formula; system; method; remark; oxygen-17 quadrupolar coupling C_Q [MHz]
amorphous InGaZnO4 quenched at 3 K/ps; "O atom (bonded to 1 Ga and 2 Zn; to 1 In, 1 Ga and 2 Zn without the defect; 3.56 Å from the defect) at an O vacancy holding one H (charge -1; as H on metal; the missing O was bonded to 2 In, 1 Ga and 1 Zn; nearest metals Zn at 1.7 Å, Ga at 1.7 Å, In at 2.0 Å, In at 2.3 Å and Zn at 3.2 Å)"; LAK on r2SCAN geometries; "such values missed their lab check; a learned potential made the glass; it may ionize in a larger cell; metals trap two of the electrons, and in HSE06 such forms are almost never as stable as charge +1"; 3.52